ωB97M-V/SMD//B3LYP-D4 with no outer waters predicts that WO2(C3H4O3)(OH)(H2O)⁻ (aq) (distorted octahedral, singlet, ligand bound by 1 alcohol O and 1 carboxyl O; ligand, in any protonation state: L-lactate) has a bond order (Wiberg) of W with the ligand's alcohol O of 0.73, a W–O(carboxyl) Wiberg bond index of 0.35, a lowest Wiberg bond index (WBI) among the tungsten–oxo bonds of 1.56, a highest Wiberg bond index between tungsten and an oxo oxygen of 1.63, a WBI(W–OH) of 0.74 and a Wiberg bond order between W and coordinated water of 0.17.